crystal	symmetry	case	method	remark	work function [eV]	experiment
B2 PdAl	Pm-3m	(110) surface, 12.9 Å film	r2SCAN	-	4.82	-
(11-20)-oriented WC-type MoP surface	-	11.3 Å thick layer	PBE	-	4.57	-
monoclinic SnHfSe2Te2	P2/m	2D sheet, 2 monolayers	PBE	-	5.57	-
(11-20)-oriented hexagonal Cr2WP3 surface	P-6m2	4.7 Å thick layer	PBEsol	doubtful	4.84	-
AuMg	-	(110)-oriented slab, around 9 Å in thickness	PBE	-	4.07	-
(001)-oriented monoclinic Ta3Ge4Si2 surface	C2	20.0 Å thick layer	PBEsol	-	4.37	-
(11-20)-oriented hexagonal Zr3Hf surface	P-6m2	4.8 Å thick layer	RPBE	-	3.13	-
(100)-oriented orthorhombic ZrGe surface	Pnma	14.2 Å thick layer	LDA	-	3.08	-
CdAg	-	(11-20)-oriented slab, around 8 angstroms thick, outermost silver swapped out for gold	PBE	-	4.26	-
(010)-oriented orthorhombic GeSi4C surface	Imm2	5.5 Å thick layer	revPBE	-	4.59	-
(001)-oriented cubic PdSb2 surface	Pa-3	9.7 Å thick layer	PBE	-	4.23	-
Hf	-	(10-10)-oriented slab, around 11 angstroms thick, outermost hafnium swapped out for zirconium	PBE	-	3.69	-
(110)-oriented orthorhombic Ni2CoMn surface	Pmmm	8.1 Å thick layer	PBEsol	not the ground state	4.95	-
(001)-oriented monoclinic Al4MoTi surface	C2/m	6.0 Å thick layer	r2SCAN	-	4.19	-
WNbGe2Si2	-	(100)-oriented slab, thickness ≈ 12 Å, indices referred to the ordered cell	LDA	-	4.45	-
(001)-oriented rock-salt HfN surface	-	13.6 Å thick layer	PBE	-	2.23	HfN (Fm-3m): work function 3.7 eV